Calculated properties

GGA-PBEsol gives MoP (P63/mmc) (+1.5% biaxial strain in the (10-10) plane) an electronic DOS in a window of about ±0.2 eV centered on the Fermi energy of 0.440 states/eV per atom, an E_strain of 8.804 meV atom⁻¹ and an avg. in-plane stress (+ = tension) of 6.768 GPa.
GGA-PBEsol gives L12 PdCu₃ (initial structure: P4/mmm, variant 2) an electronic DOS in a window of about ±0.2 eV centered on the Fermi energy of 0.387 states/eV per atom.
GGA-PBE predicts that FeBi2SnO6 (Cm) (remark: not the ground state) has an electronic DOS in a window of about ±0.2 eV centered on the Fermi energy of 0.182 states/eV per atom, a spin polarization P close to the Fermi level of -74.77 % and a highest spin magnetic moment among all atomic sites of 3.275 μ_B.
revPBE predicts that FeCoPdCu (Pmmm) has an electronic DOS in a window of about ±0.2 eV centered on the Fermi energy of 0.778 states/eV per atom, a mean magnitude of the group velocity on the Fermi surface of 3.116 10⁵ m/s, a spin polarization P close to the Fermi level of -63.92 % and a highest spin magnetic moment among all atomic sites of 2.978 μ_B.
GGA-PBEsol predicts that a 2D sheet of NbSSe (strained +3% along both in-plane axes) has an electronic DOS in a window of about ±0.2 eV centered on the Fermi energy of 0.966 states/eV per atom, an E_strain of 22.64 meV atom⁻¹ and a mean in-plane stress (σxx + σyy)/2 (negative in compression) of 3.672 N/m.
GGA-PBEsol predicts that BaCuNiSb₂ (I4̄m2) (lattice fixed to that of BaCuNiAs₂) has an electronic DOS in a window of about ±0.2 eV centered on the Fermi energy of 0.397 states/eV per atom.
LDA gives a 2D sheet of iron monoselenide (remark: doubtful) an electronic DOS in a window of about ±0.2 eV centered on the Fermi energy of 0.653 states/eV per atom.
GGA-PBE gives ZrCr₃N₄ (Cmmm) (remark: doubtful) an electronic DOS in a window of about ±0.2 eV centered on the Fermi energy of 0.383 states/eV per atom and a spin polarization P close to the Fermi level of 29.14 %.
LDA gives NiFe (C2/m) an electronic DOS in a window of about ±0.2 eV centered on the Fermi energy of 0.897 states/eV per atom, a mean magnitude of the group velocity on the Fermi surface of 2.946 10⁵ m/s, a spin polarization P close to the Fermi level of -61.76 % and a highest spin magnetic moment among all atomic sites of 2.625 μ_B. When Fe0.5Ni0.5 (alloy, Fm-3m) is measured, the ordered moment is 2.6 μB (for Fe, neutron diffraction and magnetometry).
GGA-PBEsol gives B2 YZn (Pm3̄m) an electronic DOS in a window of about ±0.2 eV centered on the Fermi energy of 1.147 states/eV per atom, a mean magnitude of the group velocity on the Fermi surface of 2.931 10⁵ m/s, a Drude plasma energy ħω_p averaged over directions of 4.162 eV and a ρ × λ (directional average) of 10.05 10⁻¹⁶ Ω m².
LDA (VWN) predicts that CoNiSi₄ (R3̄m) (biaxial ε∥ = +2%, (0001) plane) has an electronic DOS in a window of about ±0.2 eV centered on the Fermi energy of 0.199 states/eV per atom.
LDA predicts that TaMo₂GeSi₅ (Cm) has an electronic DOS in a window of about ±0.2 eV centered on the Fermi energy of 0.308 states/eV per atom.
PW91 gives α-NaFeO2-type lithium nickel dioxide (remark: doubtful: the average over energy may be far from the value at the Fermi level itself, and can even change the other way) an electronic DOS in a window of about ±0.2 eV centered on the Fermi energy of 0.601 states/eV per atom.
LDA gives TiMoS3Se (P3m1) (remark: doubtful) an electronic DOS in a window of about ±0.2 eV centered on the Fermi energy of 0.212 states/eV per atom.
GGA-PBE predicts that Ag₃Zn₃Ge₂ (Pmm2) has an electronic DOS in a window of about ±0.2 eV centered on the Fermi energy of 0.348 states/eV per atom.
r2SCAN+rVV10 gives CoNi2Si6 (I4/mmm) an electronic DOS in a window of about ±0.2 eV centered on the Fermi energy of 0.136 states/eV per atom.
rev-vdW-DF2 gives In₂B₂N₃P (Pmm2) (lattice fixed to that of Ga₂B₂N₃P) an electronic DOS in a window of about ±0.2 eV centered on the Fermi energy of 0.264 states/eV per atom.
GGA-PBEsol predicts that KBaInP₂ (P4̄m2) (remark: doubtful) has an electronic DOS in a window of about ±0.2 eV centered on the Fermi energy of 0.153 states/eV per atom.
GGA-PBE gives TiV (R3̄m) an electronic DOS in a window of about ±0.2 eV centered on the Fermi energy of 1.730 states/eV per atom, a mean magnitude of the group velocity on the Fermi surface of 3.342 10⁵ m/s and an energy per atom referenced to the P6̄m2 structure of -5.17 meV atom⁻¹.
LDA gives aluminum monophosphide (P6₃/mmc) (under a pressure of 2 GPa, starting symmetry P63/mmc) (remark: doubtful) an electronic DOS in a window of about ±0.2 eV centered on the Fermi energy of 0.156 states/eV per atom.
PW91 predicts that TiTaWMo (Cmm2) (biaxial ε∥ = +0.8%, (010) plane) has an electronic DOS in a window of about ±0.2 eV centered on the Fermi energy of 1.043 states/eV per atom.
GGA-PBEsol predicts that Mn₃CuAs₂ (P4mm) (under uniaxial strain of +2.4% in the [110] direction) has an electronic DOS in a window of about ±0.2 eV centered on the Fermi energy of 0.631 states/eV per atom, a spin polarization P close to the Fermi level of -51.89 %, a highest spin magnetic moment among all atomic sites of 3.113 μ_B, an E_strain of 3.849 meV atom⁻¹ and a uniaxial stress (+ tensile, − compressive) of 3.920 GPa.
LDA predicts that ZrTi₂N₃ (P3̄m1) has an electronic DOS in a window of about ±0.2 eV centered on the Fermi energy of 0.371 states/eV per atom.
LDA gives CaCu5-type YCu₅ (biaxially strained by -1.5% in the (0001) plane, cell otherwise fixed) (remark: doubtful: the average over energy may be far from the value at the Fermi level itself, and can even change the other way) an electronic DOS in a window of about ±0.2 eV centered on the Fermi energy of 0.530 states/eV per atom.